Calculated properties

| formula | case | functional | remark | quadrupole coupling C_Q of ⁶⁷Zn [MHz] |
|---|---|---|---|---|
| amorphous InGaZnO4 quenched at 270 K/ps | Zn atom (bonded to 5 O at 1.89 to 2.20 Å), defect-free, quenched sample 7 | r2SCAN with semicore states | such values missed their lab check; a learned potential made the glass | -6.8 |